(211) IrF3 surface [Im-3, cubic]
functional: r2SCAN+rVV10
surface energy per unit area: 1.15 J/m^2

(001) Zr4BN surface [P-4m2, tetragonal]
functional: r²SCAN
surface energy per unit area: 1.63 J/m^2

(110) Ca2AuSb surface [Fm-3m, cubic]
functional: r²SCAN
surface energy per unit area: 0.61 J/m^2

Cu3Ge2Nb2O12 [C2/m], (010) surface
functional: r2SCAN+U
remark: may be polar
surface energy per unit area: 1.27 J/m^2

Hf7AsO16 [P1], (001) surface
functional: r²SCAN
remark: may be polar
surface energy per unit area: 1.42 J/m^2

UTaC2 [P63/mmc], (20-21) surface
functional: r²SCAN
surface energy per unit area: 2.29 J/m^2

chalcopyrite ZnSnP2 [I-42d], (111) surface
functional: r2SCAN+rVV10
remark: may be polar
surface energy per unit area: 1.11 J/m^2

CuReO4 [Pbcn], (130) surface
functional: r2SCAN+U+rVV10
surface energy per unit area: 0.45 J/m^2

(310) Sb3Te2S2 surface [C2/m, monoclinic]
functional: r2SCAN+rVV10
surface energy per unit area: 0.22 J/m^2

(101) Ra2P2S6 surface [P2_1/c, monoclinic]
functional: r2SCAN+rVV10
surface energy per unit area: 0.38 J/m^2

(20-1) Ti3NiSi3 surface [C2/m, monoclinic], no spin
functional: r²SCAN
surface energy per unit area: 1.97 J/m^2

(01-12) Tl6SiCS7 surface [R3, rhombohedral]
functional: r2SCAN+rVV10
surface energy per unit area: 0.24 J/m^2

(01-15) HgIn2S4 surface [R3m, rhombohedral]
functional: r2SCAN+rVV10
remark: may be polar
surface energy per unit area: 0.59 J/m^2

(131) Bi2MgTe4 surface [Cmc2_1, orthorhombic]
functional: r2SCAN+rVV10
remark: perhaps lowered by a distortion
surface energy per unit area: 0.40 J/m^2

(110) SrSnTe2 surface [P4/mmm, tetragonal]
functional: r²SCAN
surface energy per unit area: 0.25 J/m^2

(0001) ReIr3 surface [P6_3/mmc, hexagonal]
functional: r²SCAN
surface energy per unit area: 2.60 J/m^2

(110) ZnAl2SiN4 surface [Pmn2_1, orthorhombic]
functional: r²SCAN
surface energy per unit area: 2.10 J/m^2

(01-12) AgSnSbTe3 surface [P3m1, trigonal]
functional: r²SCAN
surface energy per unit area: 0.22 J/m^2

(100) TcSi surface [Pm-3m, cubic]
functional: r²SCAN
surface energy per unit area: 2.20 J/m^2

(112) Cs2CaGeO4 surface [I-4, tetragonal]
functional: r²SCAN
surface energy per unit area: 0.66 J/m^2

(105) LaDyO2Cl2 surface [P4/nmm, tetragonal]
functional: r2SCAN+rVV10
surface energy per unit area: 0.81 J/m^2

(110) double perovskite Ba2FeWO6 surface [Fm-3m, cubic]
functional: r²SCAN
surface energy per unit area: 0.96 J/m^2

(041) Sc3Ni2Si3 surface [Cmcm, orthorhombic], no spin
functional: r²SCAN
surface energy per unit area: 1.56 J/m^2

(100) Li2Ta5Os3Ir3Al2Sn3 surface [C2, monoclinic]
functional: r²SCAN
surface energy per unit area: 2.22 J/m^2

(111) CoRuP2 surface [P2_1, monoclinic], no spin
functional: r²SCAN
surface energy per unit area: 1.51 J/m^2

(21-30) HfTaMn4 surface [P-6m2, hexagonal]
functional: r²SCAN
surface energy per unit area: 2.43 J/m^2

Al5Ge [Cmmm], (010) surface
functional: r²SCAN
surface energy per unit area: 0.79 J/m^2

(111) CsCl-type CoAl surface
functional: r²SCAN
surface energy per unit area: 2.61 J/m^2

(0001) Ni3Ga2Ge surface [P6_3/mmc, hexagonal], another cut, no spin
functional: r²SCAN
surface energy per unit area: 1.57 J/m^2

(110) Mg15BeSnSi15As32 surface [P1, triclinic]
functional: r²SCAN
surface energy per unit area: 0.73 J/m^2

(115) La2Pb5Sn3 surface [P4/mmm, tetragonal]
functional: r²SCAN
surface energy per unit area: 0.46 J/m^2

(10-10) RbLa2Te3 surface [P6_3/mmc, hexagonal]
functional: r2SCAN+rVV10
surface energy per unit area: 0.58 J/m^2